Computed values

formula; symmetry; case; theory; remark; minimum Au–Ge interatomic distance in charge state +1 [angstrom]; minimum Au–Se interatomic distance in charge state -1 [angstrom]
alpha-GeSe; Pnma; gold in an interstitial position; r²SCAN+rVV10; this charge state isn't settled; 2.39; 2.49